When indium-site hafnium adjacent to interstitial oxygen in InGaZnO₄ (IGZO) (#10) (Ga and Zn ordered in rows, charge +2, spin 1/2, on the In site with 6 O at a mean 2.19 Å, about Cs symmetry, nucleus: In with 6 O at 2.16 to 2.24 Å, 4.76 Å from the atom with the most spin) is calculated with HSE06, the indium-115 quadrupole coupling constant eQV_zz/h is 186 MHz, the η is 0.54 and the ∫(ρ↑ − ρ↓) dV over the atom's Voronoi cell is 0.000 electrons.
We ran PBE0-D3(BJ)//ωB97X-D3(BJ) on the gas-phase reaction e + MoOBr₂ → MoOBr + Br⁺ + 2e (remark: not checked against measurements) and found that its thermodynamic threshold energy at 0 K is 15.55 eV.
When the gas-phase dissociative electron attachment e⁻ + ZrCl4(OH2) → ZrCl3(OH2)⁻ + Cl is calculated with r2SCAN-D4//ωB97X-D3(BJ) (remark: not checked against measurements; a ground state's spin is unsure), the thermodynamic threshold energy at 0 K is 3.82 eV.
When the gas-phase DI channel e⁻ + CF₃CH=CHF → 2e⁻ + CF₃CHCH + F⁺ (parent molecule: (E)-1,3,3,3-tetrafluoropropene) is calculated with ωB97M-V//ωB97X-D3(BJ), the thermodynamic threshold energy at 0 K is 22.81 eV.